Simulation summary

compound, case, functional, remark, result
"H_i defect in amorphous In-Zn oxide, cation ratio In:Zn = 2:1", mean over samples, hybrid DFT (HSE06), "a learned potential made the glass; the activation energy is too high, to judge by measurements", long-range E_m from the lowest-energy site in the +1 charge state 1.39 eV
oxygen vacancy in amorphous In–Zn–O (In:Zn = 1:3), 153-atom model no. 1, HISS, a learned potential made the glass; not checked against measurements, long-range E_m from the lowest-energy site in the +2 charge state 1.17 eV
oxygen vacancy in amorphous indium–gallium–zinc oxide (In:Ga:Zn atomic ratio 1:2:1), 171-atom model no. 1, DFT (r2SCAN), a learned potential made the glass; not checked against measurements, long-range E_m from the lowest-energy site in the +2 charge state 1.60 eV
oxygen vacancy in amorphous indium–gallium–zinc oxide (In:Ga:Zn atomic ratio 1:4:1), 174-atom model no. 7, hybrid DFT (HSE06), a learned potential made the glass; not checked against measurements, long-range E_m from the lowest-energy site in the +2 charge state 1.65 eV